First-principles data

r²SCAN gives Ba3Mg2Cu2Bi4 [P-3m1] a computed smallest direct gap of 0.174 eV.